First-principles data

We ran r2SCAN meta-GGA on a random alloy of Hf0.75Cr0.25O2 (P21/c) and found that its average Hf–O bond length is 2.13 Å and its average Cr–O bond length is 2.03 Å.